BEEF-vdW on rev-vdW-DF2 geometries gives an ordered monolayer of the carboxylic acid C8H8O2 (R-COOH → RCOO* + ½ H2, R = benzyl) on adsorbate-free Rh(111) surface (4.6 molecules per nm², 2 per cell) (remark: this kind of calculation missed its lab check; such changes were mostly too negative) a work function change upon coating of -1.29 eV.

rev-vdW-DF2 predicts that the band of the torsion of CH3 bonded to N (one mode per cell) at the reacting site after the step SiMe3(NMe2) → SiMe3* + NMe2* on bare aluminum (111) substrate (1.1 nm² cell) (remark: not checked against measurements; the product may have lower forms) has an out-of-plane IR intensity per cell of 0.7 km/mol.

HSE06 on r²SCAN geometries gives an In atom (bonded to 5 O; to 6 O without the defect; 1.78 Å from the defect) at an O vacancy (charge +2; the missing O was bonded to 3 In; nearest metals In at 1.8 Å, In at 2.1 Å, In at 2.5 Å, In at 3.3 Å and Ga at 3.3 Å) in a-InGaO (In:Ga = 2:1) (remark: such values missed their lab check, which had only other elements; a learned potential made the glass; includes a lasting rearrangement of the glass) a quadrupole coupling constant C_Q of ¹¹⁵In of 120 MHz.

r²SCAN on HSE06 geometries gives a Hf substitutional on Ge (Hf_Ge) in quartz-type germania (charge +1, spin 1/2, about C1 symmetry, nucleus: O with 2 Ge at 1.71 to 1.75 Å, 2.83 Å from the atom with the most spin) an eQV_zz/h at the ¹⁷O nucleus of -7.65 MHz and a N↑ − N↓ in the atom's Voronoi cell of 0.040 electrons.

PBE0-D3(BJ)//ωB97X-D3(BJ) predicts that Al(N(CH3)2)3 + H → Al(CH3NCH2)(N(CH3)2)2 + H2 (gas-phase abstraction) (remark: the same calculation in ωB97M-V missed its lab check on activation energies) has an enthalpy of the doublet transition state relative to the separated reactants at 298 K of -3.7 kJ mol⁻¹.

HISS + transition-state theory with a kT/h prefactor gives a Si dangling bond (backed by three Si) near the interface of Al2O3 on Si(001) (0.5 Å into the Si from interface 2, the lower (001) face of Si against Al2O3, total charge -1, reaction: Si-H + H in a bond of the channel → bare Si + H2) (remark: one path at one site in one model; the bonds that change differ from those named; the same calculation in HSE06 missed its lab check) a lg(k_f/s⁻¹), ZPE-corrected, at 125 °C of -1.8, a lg(k_f/s⁻¹), ZPE-corrected, at 400 °C of 4.5, a log10 of the reverse-reaction rate per second with zero-point vibrational energy correction, 125 °C of -0.2 and a log10 of the reverse-reaction rate per second with zero-point vibrational energy correction, 400 °C of 5.4.

ωB97M-V/SMD//B3LYP-D4 with no outer waters predicts that the aqueous conversion of [Zr(C2H3O2)(OH)2(H2O)5]⁺ (dodecahedral, singlet, ligand bound by 1 carboxyl O) to [Zr(C2H3O2)(OH)2(H2O)3]⁺ (octahedral, singlet, ligand bound by 1 carboxyl O) (balanced by liquid water; ligand, in any protonation state: acetate) (remark: not checked against measurements) has a standard free energy change ΔG° at 25 °C of -21.1 kJ mol⁻¹.

DFT-r2SCAN gives a Ga atom (neighbours O at 1.83, 1.87 and 1.92 Å; H at 1.65 Å; nearest metal Ga at 3.09 Å; 1.62 Å from the defect) at an O vacancy holding one H (charge -1; as H on metal; the missing O was bonded to 2 Ga and 2 Zn; nearest metals Ga at 1.6 Å, Ga at 2.1 Å, Zn at 2.4 Å, Zn at 3.3 Å and Zn at 3.4 Å) in a-GaZnO (Ga:Zn = 2:1) (remark: not checked against measurements; a learned potential made the glass; metals trap two of the electrons; includes a lasting rearrangement of the glass; without the cell's charged background, about 0.2 eV higher per unit of positive charge; with the core hole its sign may differ) a Ga 1s binding energy shift in the initial-state approximation, relative to the Ga mean in the pristine film of 0.21 eV and a Ga 1s binding energy shift without final-state effects, relative to the same atom in the absence of the defect of 0.08 eV.